Simulation summary

Q: What does r2SCAN+rVV10 give for Cs2TcBrCl5 [I4mm, tetragonal]?
A: The net moment is 0.00 μB per atom.

Q: What does r2SCAN+U+rVV10 give for NaCu2RuCl8 [P-1, triclinic]?
A: The net moment is 0.00 μB per atom.

Q: What does r2SCAN+U+rVV10 give for KLiFeBr5 [C2/c, monoclinic]?
A: The net moment is 0.00 μB per atom.

Task: estimate the r²SCAN result for Eu2Ni2Al3 [C2/m, monoclinic].
Answer: net moment 2.06 μB per atom

Q: What does r²SCAN give for Li4Ag3SrF12 [Im-3, cubic]?
A: The net moment is 0.15 μB per atom.

Q: What does r2SCAN+U give for BaSr3Cu2Co2O12 [Cmm2]?
A: The net moment is 0.00 μB per atom.

Task: estimate the r²SCAN result for LaFeN2 [P3121, trigonal].
Answer: net moment 0.00 μB per atom

Task: estimate the r²SCAN result for Ti3Co4In [P4/mmm].
Answer: net moment 0.38 μB per atom

Task: estimate the r²SCAN result for MnRuIrGe [F-43m, cubic].
Answer: net moment 0.00 μB per atom

Task: estimate the r²SCAN result for Nb2S3 [P21/m, monoclinic].
Answer: net moment 0.03 μB per atom

Task: estimate the r²SCAN result for V3GaN [Pm-3m].
Answer: net moment 0.00 μB per atom

Task: estimate the r2SCAN+U+rVV10 result for NaCdCrCl6 [P-31c, trigonal].
Answer: net moment 0.00 μB per atom